DFT results

aqueous HF + H3O⁺ etch step on an oxidized Sn nitride surface (cluster Sn(OH)3-NHSn(OH)3, Sn-N bond broken), 3 further explicit waters, etchant at 1 mol/L, its parts already together, a path on which the metal first binds the new group by r2SCAN-D4/SMD//B3LYP-D4 (remark: this method missed its lab check; the change with temperature is unreliable; the metal has fewer neighbors than in many solids, so may react far more easily than its film; the metal may hold too few waters; ωB97M-V's barriers on metals are below measured ones; forms with a further bridge, which can be much lower, were left out) => log10(k_Eyring/s⁻¹) per bond at 80 °C with 1 mol/L pre-associated etchant 0.5